amorphous In-Zn oxide (In:Zn = 1:3), Zn atom (bonded to 4 O; 3.83 Å from the defect) at an O vacancy (charge 0; the missing O was bonded to 1 In and 3 Zn; nearest metals In at 1.7 Å, Zn at 1.8 Å, Zn at 2.1 Å, Zn at 2.5 Å and In at 3.3 Å)
functional: DFT (r2SCAN)
remark: such values missed their lab check; a learned potential made the glass; it may ionize in a larger cell
nuclear quadrupole coupling constant C_Q of ⁶⁷Zn: 15.0 MHz
EFG asymmetry parameter η: 0.75

amorphous oxide with a metal composition of In:Ga:Zn = 5:1:3, O atom (bonded to 1 In and 2 Zn; 3.88 Å from the defect) at interstitial H (charge -1; as a hydroxyl; nearest metals Zn at 2.6 Å, Zn at 2.6 Å, In at 2.6 Å, In at 2.6 Å and Ga at 2.7 Å)
functional: HSE06 on r²SCAN geometries
remark: such values missed their lab check; a learned potential made the glass; metals trap two of the electrons, and in HSE06 such forms are almost never as stable as charge +1; includes a lasting rearrangement of the glass
¹⁷O quadrupolar coupling constant C_Q: 4.65 MHz

single interstitial Mo atom in a-Al3O3N, net charge 0, mean of the cells
functional: HSE06 on r²SCAN geometries
remark: not checked against measurements; a learned potential made the glass; an electronic state is unsure
energy barrier to migrate 10 Å from the most stable site: 3.45 eV

interstitial H near the interface of SiO2 on the polar faces of Al0.25Ga0.75N, 1.5 Å into the amorphous SiO2 from interface 1, the metal face, (0001), of Al0.25Ga0.75N against SiO2, bonded to 1 N at charge +1, bonded to 1 Al at charge -1
functional: TASK
remark: one site in one model; shallow levels aren't counted; its depth differs with its charge
energetically favoured charge state with E_F at the top of the Al0.25Ga0.75N valence band: 1 e
charge state with the lowest formation energy for E_F at the CBM of Al0.25Ga0.75N: -1 e

hydroxylated wurtzite ZnO(10-10), with 3.0 terminal OH, 3.0 bridging OH and 3.0 H2O per nm², surface O atom (bonded to H and Zn, and to Hf of the adsorbate; donating an H bond to O; 0.1 Å below the adsorbate-free surface's top heavy atom) beside the adsorbed product of the step O-H* + Hf(NEtMe)4 → O-Hf(NEtMe)3* + HNEtMe, coverage 0.75 per nm²
functional: r²SCAN on r²SCAN+rVV10 geometries
remark: the product may have lower forms
O Bader charge (ground state): -1.34 e
Bader charge on core-ionised O, counting the hole's positive charge: -1.05 e

clean monoclinic HfO2(001) surface, surface Hf atom (bonded to 5 O, and to Cl of the adsorbate; 0.8 Å below the adsorbate-free surface's top heavy atom; one of 2 alike) beside intact adsorbed TiCl4, adsorbate coverage of 0.95 per nm²
functional: PBEsol ΔSCF on r²SCAN+rVV10 geometries
remark: its lab check passed, but had no case like this; the surface is metastable, as it has a lower form; its calibration, in a metal, may not carry over; at best metastable, as a reacted form is lower; less sure for a transition metal in a compound
Hf 4f7/2 binding energy (referenced to the vacuum level of the adsorbate-free surface, calibrated to one measured line): 21.72 eV

ordered In0.5Al0.5P in P-4m2, tetragonal, point defect Ge_Al
functional: hybrid DFT (HSE06)
remark: this method missed its lab check
highest thermodynamically stable charge state: 1 e
lowest stable charge state: -1 e

GaAs in F-43m, cubic, Ge on Ga's site at the perfect screw dislocation, Burgers vector 1/2⟨110⟩, line along ⟨110⟩, core structure: glide set, reconstructed with a double period, one defect per 16.0 Å of line
functional: DFT (r2SCAN)
shortest interatomic distance to Ge at the core in charge state +1: 2.44 Å
Löwdin atomic charge of Ge at the dislocation core (defect charge state +1): 0.13 e
lowest-energy site to core center distance (q = +1): 1.3 Å
Voronoi excess volume, before segregation, of its most favourable core site at charge +1: 5.3 %

hydrogen-terminated Si(111) surface, reaction SnCl2(g) + H* → SnHCl2* (insertion in a surface bond) at a surface Si atom, computational cell spanning 1.15 nm^2
functional: HSE06-D3(BJ)//r²SCAN+rVV10 with a CCSD(T) cluster correction
remark: not checked against measurements
energy of adsorption of the unreacted species (exothermic taken as negative): -0.54 eV
reaction energy relative to the separated reactants: -0.53 eV

decomposition of surface-bound Ir(CH2CHCH2)3 to surface-bound Ir(CH2CHCH2)2(CH2CCH2) and H on Ir(111) with 1.9 coadsorbed CH2CHCH2 per nm², periodic surface cell of 1.61 square nanometres
functional: rev-vdW-DF2
remark: this method missed its lab check on clean surfaces' barriers; it binds differently on the clean surface
ΔE_TS relative to the clean surface (gas-phase reference for both): 0.32 eV

alpha-Al2O3 in R-3c, rhombohedral, point defect Na_Al, charge +1, spin 3/2, about C3 symmetry, nucleus: Al with 6 O at 1.81 to 2.03 Å, 1.88 Å from the atom with the most spin, mean of 3 alike
functional: PBEsol on HSE06 geometries
remark: the ground state is unsure
e²qQ/h of ²⁷Al: -5.57 MHz
spin density integrated over the atom's Voronoi cell: -0.003 electrons

Ru(10-11) with subsurface interstitial C, C areal density 1.5 nm⁻², energetically preferred site between 2.15 and 4.3 Å deep
functional: rev-vdW-DF2
remark: this method missed its lab check on pure metals
ΔE_abs of C vs. gas-phase CH4 − 2 H2 (negative = exothermic): 2.54 eV
ΔE relative to on-surface C: 2.05 eV

bare InP(110) surface, surface In atom (bonded to 3 P, and to N of the adsorbate; 2.4 Å below the adsorbate-free surface's top heavy atom) beside reacted NF3 (split into N (on In and P), 2 × F (on P) and F (on In)), adsorbate coverage of 0.68 per nm²
functional: PBEsol ΔSCF on r²SCAN+rVV10 geometries
remark: its lab check passed, but had no case like this; its calibration, in a metal, may not carry over; other products may be lower
In 3d5/2 binding energy (referenced to the vacuum level of the adsorbate-free surface, calibrated to one measured line): 449.31 eV

amorphous In-Zn oxide (In:Zn = 1:2), 84 O atoms, defect-free, quenched sample 5
functional: r²SCAN with semicore states
remark: such values missed their lab check; a learned potential made the glass
all-site mean magnitude of C_Q (e²qQ/h) for ¹⁷O: 2.53 MHz
mean oxygen-17 quadrupolar coupling magnitude C_Q for the 9 atoms with 3 metal nearest neighbours: 4.12 MHz
mean oxygen-17 quadrupolar coupling magnitude C_Q for the 73 atoms with 4 metal nearest neighbours: 2.36 MHz

bare C54-TiSi2(001), C atom (bonded to H and 2 C, and to Ti of the surface) of intact adsorbed RuCp2, coverage 0.64 per nm²
functional: r²SCAN ΔSCF on r²SCAN+rVV10 geometries
remark: its lab check passed, but had no case like this; the thin slab distorts; the surface is metastable, as it has a lower form; partly dissociated, with a bond stretched by over 18%; a bond of the surface opens
C 1s core-level binding energy relative to E_F (calibrated against one experimental peak): 283.69 eV

Rh(hfac)(CO)2 adsorbed on Rh(211) precovered with 5.6 O per nm², 1.78 nm² cell, hfac: hexafluoroacetylacetonate
functional: r²SCAN+rVV10//rev-vdW-DF2
remark: the same calculation in rev-vdW-DF2 missed its lab check on clean surfaces; the slab's lower magnetic state isn't used
E_ad (negative = bound): -2.75 eV

a-ZnSnO3, reaction Sn-O + NH3 → Sn-NH2 + H-O of one molecule with one Sn-O bond, one representative bond of length 2.03 Å between the attacked Sn (bound to 6 O) and the departing O (bound to 1 Zn and 2 Sn, at 106° and 128° to the bond)
functional: r²SCAN+rVV10
remark: a learned potential made the glass; other bonds change too; the energy may include a settling of the glass
zero-point energy correction to the pre-reaction complex energy (relative to the free gas and the empty glass): 0.19 eV
ZPE correction to ΔE_rxn (relative to the separated gas molecule and glass): 0.16 eV

Si on N's site with added H near the interface of Si3N4 on the polar faces of GaN, d = 3.9 Å into GaN, interface 1: Ga-polar GaN(0001)/Si3N4
functional: hybrid DFT (HSE06)
remark: one site in one model; its depth differs with its charge; this method missed its lab check
one third of the trace of the 29Si hyperfine tensor A, atom with the most spin, charge state +1: -377.4 MHz

bare β-Ga2O3(010), ordered monolayer of the phosphonic acid C18H39O3P (R-PO(OH)2 → RPO3H* + H*, R = octadecyl, H* on a surface anion), surface density 1.46 molecules per nm², 1 in each cell
functional: BEEF-vdW on rev-vdW-DF2 geometries
remark: this kind of calculation missed its lab check; such changes were mostly too negative; protons moved, so the layer isn't quite the equation's product
work function shift relative to the uncoated surface, from the vacuum potential step in the absence of band bending: -0.31 eV

α-quartz SiO2(0001) with 9.7 geminal silanols per nm², after adding 5.6 HF per nm², one impact of a neutral 50 eV Ar atom, incident along the normal, aimed at a point 0.1 Å from the highest Si atom, on a line that passes 0.63 Å from O 3.1 Å above the top and 0.63 Å from H 2.6 Å above the top, slab at 0 K, depths below the host's highest atom, negative above it
functional: r²SCAN molecular dynamics
remark: one trajectory, not a mean
depth coordinate of the projectile at time 0.8 fs: -6.35 Å
depth coordinate of the projectile at time 5 fs: -5.70 Å
depth coordinate of the projectile at time 9.2 fs: -5.06 Å
depth coordinate of the projectile at time 13.5 fs: -4.43 Å
depth coordinate of the projectile at time 16.1 fs: -4.09 Å
depth coordinate of the projectile at time 19.1 fs: -3.77 Å

stack of 6 MoS2 monolayers in AbA/BcB/AbA/BcB/CaC/AbA order from the bottom, stacking listed bottom to top, anions in uppercase
functional: DFT (LDA)
remark: not checked against measurements
atom-averaged electrostatic potential of layer 2 minus that of layer 1 (counting from the bottom): -66.7 mV
atom-averaged electrostatic potential of layer 3 minus that of layer 2 (counting from the bottom): 78.4 mV
atom-averaged electrostatic potential of layer 4 minus that of layer 3 (counting from the bottom): -80.8 mV
atom-averaged electrostatic potential of layer 5 minus that of layer 4 (counting from the bottom): -82.4 mV
atom-averaged electrostatic potential of layer 6 minus that of layer 5 (counting from the bottom): -96.8 mV

γ-InSe (R3m) with P on 6.25% of the Se sites (1.1×10²¹ cm⁻³), bulk layered crystal, periodic array of neutral dopants, site beside 3 In (in its layer's lower half, along z), at the undoped r2SCAN+rVV10 lattice, site symmetry 3m, no spin-orbit coupling
functional: HSE06 on r²SCAN+rVV10 geometries
remark: this method missed its lab check; another form is close in energy, and other methods may prefer it
computed band gap change of the undoped host at the same hole concentration in a jellium background: -0.054 eV
blue shift of the absorption edge of the undoped host at the same hole concentration in jellium: 0.900 eV
Drude effective mass of the pure host with as many valence-band holes on a homogeneous negative background: 0.616 m0
unscreened plasma energy of the pristine host with as many holes and a uniform compensating background charge: 1.54 eV

the gas-phase dissociation GeCl3(NCO) → GeCl2(NCO) + Cl
functional: CCSD(T)//ωB97X-D3(BJ)
remark: not checked against measurements
ΔE_diss(0 K): 3.92 eV

gas-phase dissociative electron attachment e⁻ + SeMe(NiPr2) → SeMe + NiPr2⁻
functional: PBE0-D3(BJ)//ωB97X-D3(BJ)
remark: not checked against measurements
thermochemical threshold E_th(0 K): 1.27 eV

an O vacancy in amorphous In-Ga oxide (In:Ga = 1:5), 180-atom sample no. 3
functional: HISS + transition-state theory with r²SCAN prefactors
remark: a learned potential made the glass; not checked against measurements; corrected for the glass's own relaxation
log10 of the Arrhenius prefactor of the diffusivity in cm²/s for charge +2 between 100 and 400 °C: -0.8

clean Si0.75Ge0.25(001)(2×1), band of the Si-H stretch of SiH bonded to two Cl and Si (one mode per cell) at the reacting site after the step SiH2Cl2(g) → SiHCl2* + H* (at the two atoms of one dimer (bare Si and bare Si)), slab model with a cell area of 2.4 nm²
functional: r²SCAN+rVV10
remark: not checked against measurements; the product may have lower forms
out-of-plane IR intensity per cell: 0.3 km/mol

Ge in Fd-3m, ordered alloy with Sb on 1 of 16 Ge sites, neutral Ge15Sb cell of symmetry R3m, in tension along [111], other stresses relaxed
functional: DFT (r2SCAN)
bond length d of the most stretched Ge–Ge pair at a tensile strain of 12.5%: 2.771 Å
bond length d of the most stretched Ge–Ge pair at a tensile strain of 15%: 2.847 Å
bond length d of the most stretched Ge–Ge pair at a tensile strain of 17.5%: 2.960 Å
bond length d of the most stretched Ge–Ge pair at a tensile strain of 20%: 3.125 Å
bond length d of the most stretched Ge–Ge pair at a tensile strain of 22.5%: 3.482 Å

hydroxylated rutile SnO2(110) slab (OH_t = 4.7 nm⁻², OH_b = 4.7 nm⁻²) after OH→Br exchange of 9.3 nm⁻², reaction OH(surface) + HBr(g) → Br(surface) + H2O(g), in-plane supercell area: 1.29 nm2
functional: rev-vdW-DF2//r²SCAN+rVV10
remark: not checked against measurements; sensitive to the slab's thickness
integral reaction energy at this coverage, averaged from zero coverage: 0.10 eV
average reaction energy from 7.0 per nm² to this coverage: 0.82 eV

product complex (PC) of the gas-phase silylation reaction Al(N(CH3)2)3 + Si2H6 → Al(N(CH3)2)2(SiH3) + SiH3N(CH3)2, spin-zero state
functional: ωB97X-D3(BJ)
ΔS with respect to the free reactants at 298 K and 1 bar: -173.6 J/(mol K)
d(N–Si) of the additional bond between the reactants: 2.28 Å
MBO of the extra N–Si bond between the two reactants: 0.36
overall charge on the first reactant's atoms by Hirshfeld (stockholder) partitioning: 0.18 e

the gas-phase dissociation Ir(iPr-amd)(C2H4) → Ir(C2H4) + iPr-amd, iPr-amd: N,N'-diisopropylacetamidinato
functional: r²SCAN-D4//ωB97X-D3(BJ)
remark: not checked against measurements
ΔE_diss(0 K): 3.70 eV

BN in F-43m, cubic, point defect Ir_B, best-case growth conditions for incorporation, μ_Ir = 0 eV and μ_B = -1.6 eV with the elemental standard states as zero
functional: r²SCAN with HSE06 band edges
remark: not converged with the cell's size; not checked against measurements
defect formation energy of the +1 charge state for E_F at the valence band edge: 8.58 eV
defect formation energy of the 0 charge state for E_F at the valence band edge: 11.56 eV
defect formation energy of the -1 charge state for E_F at the valence band edge: 15.44 eV
defect formation energy of the -2 charge state for E_F at the valence band edge: 21.09 eV
formation energy with the Fermi level at midgap: 11.47 eV

Mo(110)/w-Al0.67Sc0.33N(0001)/Mo(110) capacitor in short circuit, 8 cation planes thick, ordered alloy with zigzag chains of the rarer cation, bcc Mo strained to fit the film, abrupt single-domain model, with Nb in place of the metal of the electrode's first plane at its top interface
functional: PBEsol with a finer k-mesh on r²SCAN+rVV10 geometries
remark: not checked against measurements
energy difference between polarization states (up minus down): 0.41 J m-2